With RPBE, we obtain for substitutional Cl on the Ru sublattice at the Σ9 (221)/[1-10] STGB in CsCl-type RuAl (A = 0.80 nm² per solute) (remark: not checked against measurements; the solute relaxes over 1 Å off that site) a segregation energy from a substitutional site in bulk RuAl (negative if bound) (most stable site) of -1.57 eV.